DFT results

At the HISS level, a vacant boron site (Va_B) in cubic boron arsenide (F-43m, no. 216) (spin state with total moment 2 μB for defect charge -1 and 1 μB for defect charge -2) (remark: the spin is unsure; such values missed their lab check) shows a relaxation energy (charge -1, from the geometry of charge -2) of 0.15 eV, a Huang Rhys factor (charge -1, from the geometry of charge -2) of 6.6, an effective phonon energy (charge -1, along the -1/-2 configuration coordinate) of 22 meV, a relaxation energy (charge -2, from the geometry of charge -1) of 0.15 eV, a Huang Rhys factor (charge -2, from the geometry of charge -1) of 6.3 and an effective phonon energy (charge -2, along the -1/-2 configuration coordinate) of 23 meV.

According to DD-r2SCAN, a vacant hafnium site (Va_Hf) in m-hafnium oxide (spin state with total moment 1 μB for defect charge +1 and 0 μB for defect charge 0) (remark: the same atoms are lower as another defect; such values missed their lab check) has a relaxation energy (charge +1, from the geometry of charge 0) of 1.17 eV, a Huang Rhys factor (charge +1, from the geometry of charge 0) of 34, an effective phonon energy (charge +1, along the +1/0 configuration coordinate) of 29 meV, a relaxation energy (charge 0, from the geometry of charge +1) of 1.52 eV, a Huang Rhys factor (charge 0, from the geometry of charge +1) of 41 and an effective phonon energy (charge 0, along the +1/0 configuration coordinate) of 33 meV.